[r²SCAN+rVV10] AlMe2(OiPr) adsorbed on Si0.5Ge0.5(100)-(2×1), with one H on each dimer atom, adsorbed as the whole molecule, 0.82 per square nanometre (remark: not checked against measurements; one random arrangement of the alloy; counts from the monomer, though the vapour can be largely dimers; at best metastable, as a reacted form is lower in r2SCAN+rVV10): adsorption energy (negative if bound) = -0.60 eV
[r²SCAN] amorphous phase of In-Ga-Zn-O with 1:3:2 cation stoichiometry, O atom (bonded to 2 In and 1 Ga; 3.59 Å from the defect) at an O vacancy holding one H (charge -1; as H on metal; the missing O was bonded to 1 In, 1 Ga and 1 Zn; nearest metals Zn at 1.8 Å, In at 2.3 Å, Ga at 2.8 Å, Zn at 3.2 Å and Ga at 3.5 Å) (remark: not checked against measurements; a learned potential made the glass; metals trap two of the electrons, and in HSE06 such forms are almost never as stable as charge +1; includes a lasting rearrangement of the glass; without the cell's charged background, about 0.2 eV higher per unit of positive charge; with the core hole its sign may differ): initial-state O 1s binding-energy shift (relative to its element's mean in the defect-free film) = -0.14 eV, initial-state O 1s binding-energy shift (relative to the same atom without the defect) = 0.12 eV
[r²SCAN] amorphous phase of In-Ga-Zn-O with 1:4:1 cation stoichiometry, Ga atom (with a share of the trapped electrons; neighbours O at 1.91, 1.99, 2.05 and 2.06 Å; nearest metal Ga at 2.51 Å; 1.42 Å from the defect) at an O vacancy (charge 0; the missing O was bonded to 3 Ga; nearest metals Ga at 1.4 Å, Ga at 1.6 Å, Ga at 2.1 Å, Ga at 2.8 Å and Ga at 3.4 Å) (remark: such values missed their lab check; a learned potential made the glass): quadrupole coupling C_Q of ⁷¹Ga = -11.6 MHz, field-gradient asymmetry η = 0.60
[r²SCAN with a full core hole] amorphous InGaZnO4 (cooled at 270 K/ps), O atom (neighbours Ga at 1.79 Å (which has 4 O), Ga at 1.88 Å (5 O), Zn at 2.01 Å (5 O)), defect-free, quenched sample 4, rearranged to a lower form, 1 eV broadening, energy scale calibrated to ZnO's measured peak (remark: not checked against measurements; a learned potential made the glass): peak cross-section of the O K-edge absorption (1st of 2 peaks) = 1.28 Mb, peak cross-section of the O K-edge absorption (2nd of 2 peaks) = 0.63 Mb
[PBE0-D3(BJ)/SMD//B3LYP-D4] Si–N bond-breaking reaction between HF and Si(NH₂)₂F-NHSiH₃ (silicon nitride in the cluster approximation) under aqueous conditions, 1 further explicit water, etchant at 1 mol/L, associative path (remark: this method missed its lab check; the change with temperature is unreliable; probably overstates the barrier, as another protonated group would leave first; ωB97M-V's Si-N barriers are far below those from measured etch rates): log10 of the Eyring rate per bond in s⁻¹ (80 °C, 1 mol/L of etchant) = 1.6
[r²SCAN] amorphous phase of In-Ga-Zn-O with 4:2:3 cation stoichiometry, O atom (bonded to 1 In, 1 Ga and 1 Zn; 2.98 Å from the defect) at an O vacancy holding one H (charge +1; as H on metal; the missing O was bonded to 1 In, 1 Ga and 1 Zn; nearest metals Ga at 1.9 Å, Zn at 2.3 Å, In at 2.6 Å, Zn at 3.0 Å and In at 3.5 Å) (remark: such values missed their lab check; a learned potential made the glass): quadrupole coupling C_Q of ¹⁷O = 4.28 MHz, field-gradient asymmetry η = 0.69
[LDA] wz-GaN:Sr,Hf with 4.17% Sr and 4.17% Hf as percentages of all cation sites, zero stress, one Ga₄₄Sr₂Hf₂N₄₈ special quasirandom structure (SQS), single-domain (remark: not checked against measurements): elastic constant C11 = 324 GPa, elastic constant C12 = 137 GPa, elastic constant C13 = 109 GPa, elastic constant C33 = 342 GPa, elastic constant C44 = 84 GPa
[transition-state theory on rev-vdW-DF2//r²SCAN+rVV10] bare molybdenum(110), reaction MoCl5 → MoCl4* + Cl* at a full inhibitor layer of acetylacetone (enol) (bound by Hacac → C5H7O2* + ½ H2; 3.3 per nm²), 1.54 nm² supercell, gas pressure 10 Pa (remark: not checked against measurements; each molecule is taken to wait as the bound ion; from a constrained structure, not a true saddle; the adsorbed precursor is ionized, so this holds only at about one per cell; the top may be a constrained point on the way into the layer; with estimated vibrations): log10 of the rate constant of the reaction from the adsorbed state in s⁻¹ (400 °C) = 3.2
[r²SCAN+rVV10] Al₀.₈₃Sc₀.₁₇N in the flat-layer P6_3/mmc-type hexagonal structure (planarity imposed), 4.17% of cation sites occupied by Gd, zero stress, one Al₃₈Sc₈Gd₂N₄₈ special quasirandom structure (SQS): mean Bader charge of Al = 2.51 e, mean Bader charge of Gd = 1.85 e, mean Bader charge of Sc = 1.88 e, mean Bader charge of N = -2.38 e
[ωB97M-V//r²SCAN+rVV10] GaEt3 adsorbed on bare β-Ga2O3(010), adsorbed as the whole molecule, 0.73 per square nanometre (remark: not checked against measurements; the surface is metastable, as it has a lower form; at best metastable, as a reacted form is lower in r2SCAN+rVV10): adsorption energy (negative if bound) = -2.18 eV
[CCSD(T)//ωB97X-D3(BJ)] the gas-phase ion-pair formation e⁻ + MgI(OH) → MgI⁺ + OH⁻ + e⁻ (remark: not checked against measurements): thermochemical threshold energy at 0 K = 10.33 eV
[HSE06] F_O defect in a-In-Zn-O (In/Zn = 1/2), at an O position whose bonds measured 1.95 and 1.98 Å to Zn and 2.17 and 2.28 Å to In before the defect was created (remark: a learned potential made the glass; not checked against measurements; one site in one model): transition level below conduction band (+1/-1) = -1.25 eV
[LAK on r²SCAN geometries] amorphous phase of In-Ga-Zn-O with 1:1:2 cation stoichiometry, Ga atom (bonded to 5 O at 1.84 to 2.19 Å), pristine, quenched model 3 (remark: such values missed their lab check; a learned potential made the glass): quadrupole coupling C_Q of ⁷¹Ga = -20.1 MHz
[optB88-vdW//rev-vdW-DF2] *SiHCl₂ → *SiHCl + *Cl over Ir(111) (remark: not checked against measurements): reaction energy (each species adsorbed separately) = -0.30 eV
[PBEsol] AuTl2 (I4/mcm), r2SCAN structure: ballistic conductance per area (across the (001) plane) = 0.408 ×10¹⁵ S/m², ballistic conductance per area (across the (100) plane) = 0.465 ×10¹⁵ S/m², ballistic conductance per area (across the (110) plane) = 0.469 ×10¹⁵ S/m², ballistic conductance per area (across the (101) plane) = 0.421 ×10¹⁵ S/m², ballistic conductance per area (across the (111) plane) = 0.434 ×10¹⁵ S/m²
[r²SCAN + Boltzmann transport with a constant mean free path] Pt3Bi2Se2 (I213), r2SCAN structure (remark: this method missed its lab check; the bands' parts of the mean Hall coefficient nearly cancel, so unequal scattering could change even its sign): ordinary weak-field Hall coefficient at 295 K (negative if electron-like) = 1.99 ×10⁻¹⁰ m³/C
[ωB97M-V/SMD//B3LYP-D4 with no outer waters] [Cd(H₂O)₇]²⁺ + C₃H₃N₂⁻ = [Cd(C₃H₃N₂)(H₂O)₅]⁺ + 2 H₂O (aqueous), ligand, in any protonation state: pyrazole (remark: this method missed its lab check; the method's mean absolute error on like measurements is 8.1 log units): log10 of the binding constant at 25 °C = 12.5, standard Gibbs energy of reaction at 25 °C = -71.6 kJ/mol
[PBEsol ΔSCF on r²SCAN+rVV10 geometries] α-cristobalite SiO₂(101) surface with 4.9 single silanol groups per nm², C atom (in C4H12N, which has no bond to the surface; bonded to 2 H, N and C; one of 2 alike) of reacted HNEt2 (turned into C4H12N (with H from the slab, with no bond to the surface)), surface coverage 0.61 nm⁻² (remark: not checked against measurements; other products may be lower): core-level C 1s binding-energy shift (relative to C bonded to 2 H, N and C in gaseous HNEt2) = 0.69 eV
[r²SCAN with semicore states] amorphous In-Ga-Zn oxide (In:Ga:Zn = 1:1:4), O atom (bonded to 1 In, 1 Ga and 1 Zn at 1.83 to 2.22 Å), defect-free, quenched sample 4 (remark: such values missed their lab check; a learned potential made the glass): quadrupole coupling C_Q of ¹⁷O = 4.90 MHz
[PBEsol on rescaled r²SCAN geometries (VASP)] indium(III) antimonide (F-43m, No. 216), substitutional C on the Sb site at the (111) intrinsic stacking fault, defect charge of -1 (remark: not checked against measurements; the reference site may not be converged; uncertain by about 0.005 eV from the potential step across the fault): segregation energy (on the site nearest the fault plane, negative if bound, from the side of the polar fault on which the guest's energy is lower) = 0.055 eV, segregation energy (on the lowest site near the fault, negative if bound, from the side of the polar fault on which the guest's energy is lower) = 0.026 eV
[HSE06 on r²SCAN+rVV10 geometries] vacancy-compensated Be-doped HfO₂ in the antipolar Pbca structure, 6.25% Be on cation sites, 3.12% V_O on O sites, zero stress, one Hf₃₀Be₂O₆₂ special quasirandom structure (SQS) (remark: not checked against measurements): highest filled level relative to the polar Pca21 phase's (aligned at the anions) = 0.01 eV, lowest empty level relative to the polar Pca21 phase's (aligned at the anions) = -0.07 eV
[PBEsol ΔSCF on r²SCAN+rVV10 geometries] hydroxylated (-111) face of monoclinic-phase ZrO₂ bearing 4.5 bridging OH groups per square nanometer, C atom (in CH3O3S; bonded to 3 H and S) of the adsorbed product of the step OH* + MeSO3H → O3SMe* + H2O, surface coverage 0.75 nm⁻² (remark: its lab check passed, but had no case like this; the product may have lower forms): core-level C 1s binding energy (from the vacuum level of the adsorbate-free surface, calibrated to one measured line) = 291.03 eV
[rev-vdW-DF2] the reaction CH3C(CH2)(CH3)N* → CH3C(CH2)CH3* + N* on Si-terminated Mo3Si(110) (remark: not checked against measurements): reaction energy (each species adsorbed separately) = 1.01 eV
[transition-state theory on optB88-vdW//r²SCAN+rVV10] bare tungsten(110), HCOOH adsorbed, A = 1.13 nm² per cell (remark: not checked against measurements): Arrhenius activation energy of molecular desorption (250 °C) = 1.73 eV, log10 of the rate constant of molecular desorption in s⁻¹ (150 °C) = -2.3, log10 of the rate constant of molecular desorption in s⁻¹ (250 °C) = 1.7, log10 of the rate constant of molecular desorption in s⁻¹ (350 °C) = 4.3, log10 of the rate constant of molecular desorption in s⁻¹ (450 °C) = 6.2
[HSE06 on r²SCAN geometries] amorphous phase of In-Ga-Zn-O with 1:3:6 cation stoichiometry, O atom (neighbours Ga at 1.83 Å (which has 4 O), Zn at 1.96 Å (5 O), In at 2.07 Å (6 O); 2.33 Å from the defect) at an O vacancy (charge +1; the missing O was bonded to 2 Ga and 1 Zn; nearest metals Ga at 1.5 Å, Ga at 1.6 Å, Zn at 3.0 Å, Zn at 3.1 Å and Zn at 3.5 Å) (remark: a learned potential made the glass; this form is never the stable one in HSE06): net s spin on the atom (in its PAW sphere) = 0.006 electrons, net p spin on the atom (in its PAW sphere) = 0.049 electrons
[RPBE//PBE0-D3(BJ)] gas-phase reaction Ir(MeCp)(chd) → Ir(chd) + MeCp, chd: 1,3-cyclohexadiene (remark: not checked against measurements): reaction enthalpy at 298 K = 418.0 kJ/mol
[transition-state theory on r²SCAN+rVV10] a-HfO₂ slab with 6.7 surface OH per nm², reaction Hf(NMe2)4 → HfC8H24N4(H)* (in which the surface's O-H bond parts, with what it took from the surface in brackets; Hf(NMe2)4 = tetrakis(dimethylamido)hafnium) at a full inhibitor layer of 1,2,4-triazole (bound by triazole + OH* → C2H2N3* + H2O; 4.2 per nm²), 1.19 nm² supercell, gas pressure 10 Pa (remark: not checked against measurements; one patch of a glass that a learned potential made; with estimated vibrations): Arrhenius activation energy of the reaction from the adsorbed state (250 °C) = 0.49 eV, log10 of the prefactor of the reaction from the adsorbed state in s⁻¹ (250 °C) = 13.1, log10 of the rate constant of the reaction from the adsorbed state in s⁻¹ (250 °C) = 8.3, log10 of the reverse rate constant in s⁻¹ (250 °C) = 5.3, log10 of the forward rate per site in s⁻¹, ignoring the reverse reaction (250 °C) = 2.8
[LAK on r²SCAN geometries] amorphous Ga-Zn oxide (Ga:Zn = 1:2), Ga atom (bonded to 4 O; 3.52 Å from the defect) at interstitial H (charge -1; as H on metal; nearest metals Ga at 1.5 Å, Zn at 2.2 Å, Zn at 2.3 Å, Zn at 2.9 Å and Zn at 3.4 Å) (remark: such values missed their lab check; a learned potential made the glass; usually not the lowest form at this charge): quadrupole coupling C_Q of ⁷¹Ga = -14.8 MHz
[optB88-vdW//rev-vdW-DF2] Ti(N(CH3)2)2(NH2)Cp adsorbed on N/Ti-terminated TiN(100) (remark: the same calculation in rev-vdW-DF2 missed its lab check; some starts fell apart, so it may be short-lived): formation energy (against Ti(s), CH4(g), NH3(g) and H2(g)) = 4.72 eV
[RPBE on r²SCAN geometries] scandium trialuminide (Pm-3m, No. 221), vacancy-mediated migration of Si, substitutional on the Al site, paired with V_Al (remark: the same calculation in r2SCAN missed its lab check): activation energy of diffusion at a fixed vacancy concentration = 0.84 eV
[r²SCAN+rVV10] PH₃(ads) on clean Pd(111), adsorbed as the whole molecule, 0.95 per square nanometre: deformation energy of the surface = 0.03 eV, deformation energy of the adsorbate = 0.02 eV, interaction energy of the deformed adsorbate and surface = -2.01 eV, nonlocal dispersion term of the adsorption energy = -0.26 eV, zero-point energy change on adsorption = 0.06 eV, highest harmonic wavenumber of the adsorbate = 2320 cm-1
[r²SCAN+rVV10] bare a-Al₂O₃, reaction aniline → NHPh* + H* (by N-H scission), A = 1.11 nm² per cell (remark: this method missed its lab check on barriers; one patch of a glass that a learned potential made): activation barrier (from the adsorbed state) = 0.91 eV, transition-state energy (relative to the separated reactants) = -0.89 eV